Computed values

We ran HSE06 on hexagonal PbTe (space group P6<sub>3</sub>/mmc) (uniaxially strained by +0.8% along [11-20]) and found that its calculated smallest direct gap is 0.480 eV, its E<sub>strain</sub> is 0.257 meV atom⁻¹ and its axial stress under uniaxial loading (tensile positive) is 0.299 GPa. When unstrained PbTe (rocksalt, Fm-3m) is measured, the smallest direct gap is 0.32 eV (300 K, direct).
We ran HSE06 on trigonal AlSrCsI<sub>6</sub> (space group P312) and found that its calculated smallest direct gap is 3.417 eV.
We ran PBEsol+SOC on LiZrIrPb (space group F-43m) and found that its calculated smallest direct gap is 1.495 eV.
When rhombohedral ordered Mg<sub>0.5</sub>Zn<sub>0.5</sub>S (space group R3m) ((0001)-plane biaxial strain: -1.5%) is calculated with HSE06, the calculated smallest direct gap is 3.721 eV.
We ran HSEsol on orthorhombic Ga<sub>6</sub>InAs<sub>5</sub>Sb<sub>2</sub> (space group Imm2) (at 3 gigapascals) and found that its calculated smallest direct gap is 0.722 eV.
When monoclinic Zn<sub>3</sub>PbTeSSe<sub>2</sub> (space group Cm) is calculated with HLE17, the calculated smallest direct gap is 2.291 eV.
We ran HSE06 on trigonal ordered Mg<sub>0.5</sub>Zn<sub>0.5</sub>Se (space group P3m1) (uniaxially strained by -2% along [0001]) and found that its calculated smallest direct gap is 2.724 eV.
We ran HSE12 on cubic Li<sub>2</sub>KSb (space group Fm-3m) and found that its calculated smallest direct gap is 2.598 eV, its hole eff. mass (directional harmonic avg.) is 0.252 m_e, its isotropic shear modulus μ (Hill approximation) is 13.60 GPa, its E<sub>Hill</sub> is 35.01 GPa, its elastic stiffness constant C<sub>11</sub> is 61.57 GPa and its elastic stiffness constant C<sub>12</sub> is 10.30 GPa.
We ran HISS on Cs2HSeI (space group P21/m) and found that its calculated smallest direct gap is 4.450 eV.
We ran SOGGA11-X on MgV2S6 (space group C2/m) (+3% biaxial strain in the (001) plane, other dimensions held) and found that its calculated smallest direct gap is 3.209 eV.
When monoclinic Ge<sub>3</sub>S<sub>5</sub>Se (space group Cm) is calculated with HSEsol, the calculated smallest direct gap is 0.952 eV.
When Na2ScInI4Br2 (space group P-1) is calculated with HSE06, the calculated smallest direct gap is 2.809 eV.